r²SCAN+U, with HSE06's ε∞ gives Al19CrO30 (P1, No. 1) a static dielectric constant of 10.0.

r2SCAN meta-GGA gives LiHoMgWN4 (P21/c) a static dielectric constant of 12.1.

r2SCAN meta-GGA predicts that RbBa2HfO4F (I4/mcm) has a static dielectric constant of 13.2.

r²SCANh gives KHI2 (Immm, No. 71) a static dielectric constant of 26.0.

HSEsol gives BeAl3As3Te (Pmn21, No. 31) a static dielectric constant of 10.0.

r2SCAN meta-GGA predicts that LaY2Ta3O12 (C2/c, No. 15) has a static dielectric constant of 21.1.

r²SCANh gives BaAu2O4 (I41/a, No. 88) a static dielectric constant of 9.7.

r2SCAN meta-GGA gives ScAsO4 (Cmcm, No. 63) a static dielectric constant of 11.6.

r²SCAN+U+rVV10, with HSE06's ε∞ predicts that Cu(BF4)F (P21/c, No. 14) has a static dielectric constant of 4.2.

Experiment gives PbTe (Fm-3m) a static permittivity of 412. r²SCAN+rVV10 predicts that rock-salt PbTe (Fm-3m) has a static dielectric constant of 309.5.

r²SCANh gives ordered Hg0.5Zn0.5S (I-42d, No. 122) a static dielectric constant of 13.6.

r²SCANh gives Li3Ta3OS2F12 (Cc, No. 9) a static dielectric constant of 6.5.

r²SCAN+U, with HSE06's ε∞ gives NbWO5 (P4/n, No. 85) a static dielectric constant of 12.0.

PBEsol+U predicts that K2NiF4-type Sr2MnO4 has a static dielectric constant of 22.2.

When Hf0.5Zr0.5O2 (alloy, Pca21) is measured, the static permittivity is 33.66 (at 100 kHz, 12 nm ALD ferroelectric film between TiN electrodes, annealed at 500 °C, from butterfly-shaped voltage sweep, capacitance-voltage). r2SCAN meta-GGA predicts that ordered Hf0.5Zr0.5O2 (P2/c, No. 13) has a static dielectric constant of 23.9.

In experiments on LuNbO4 (C2/c), the static permittivity is 17.4 (ceramic, microwave frequency (GHz)). HSE06 hybrid DFT gives LuNbO4 (I41/amd, No. 141) a static dielectric constant of 15.6.

Experimentally, ZnTe (zincblende) has a static permittivity of 10.1 (unclamped). HSEsol gives hexagonal ZnTe (P63mc, No. 186) a static dielectric constant of 9.6.

r²SCAN+U, with HSE06's ε∞ predicts that SrFe2O4 (Pnma, No. 62) has a static dielectric constant of 21.1.

r²SCAN+rVV10, with HSE06's ε∞ gives BeVF4 (Cmcm, No. 63) a static dielectric constant of 4.2.

r²SCANh predicts that KPaO3 (R-3c) has a static dielectric constant of 18.5.

HSE06 hybrid DFT gives SrLaZrTaO4N2 (P21) a static dielectric constant of 55.9.

r2SCAN meta-GGA predicts that BeTiGeO5 (Pnma) has a static dielectric constant of 22.1.

As measured, NiNb2O6 (columbite, Pbcn) has a static permittivity of 22.6 (ceramic, microwave frequency). r²SCAN+U, with HSE06's ε∞ predicts that NiNb2O6 (P21/c) has a static dielectric constant of 29.4.

r2SCAN meta-GGA gives CaAgVO4 (Pnma, No. 62) a static dielectric constant of 11.6.